| Formula | Symmetry | System | Functional | Result |
|---|---|---|---|---|
| (H$_{2}$S)(Br$_{2}$) | Imm2 | - | HSE06 | calculated bandgap energy 1.96 eV |
| NaLiAgSb | F$\bar{4}$3m | - | HSE06 | calculated bandgap energy 0.55 eV |
| Li$_{3}$Ni$_{4}$F$_{18}$ | R3 | - | r²SCAN+U | density 3.82 g/cc; E$_{hull}$ (compound itself excluded from the hull) 23 meV per atom |
| YPd$_{2}$Al$_{3}$ | P6/mmm | - | PBE | density 5.97 g/cc; E$_{coh}$ per atom 4.51 eV/atom; DOS at E$_{F}$ 0.41 per eV per atom |
| Gd$_{3}$ZrAs$_{4}$ | Pm$\bar{3}$m | - | r²SCAN | largest local moment 7.02 μ_B; spontaneous magnetization 0.00 T; Fermi-level spin polarization magnitude 0.0 %; energy of the lowest non-ferromagnetic order relative to the ferromagnetic state -9 meV per magnetic atom |
| CsCrTe2 | I-4m2 | - | r²SCAN | average volume per atom 37.8 Å³/atom |
| TiSi$_{2}$O$_{6}$ | C2 | compare: mixture | LDA | DFT-LDA atomic volume 13.81 Å³/atom; LDA-calculated formation enthalpy ΔH$_{f}$ at 0 K -3.138 eV/atom |
| Y$_{3}$V$_{2}$N$_{6}$ | I4/mmm | - | PBE | net magnetic moment μ 0.00 μB/atom |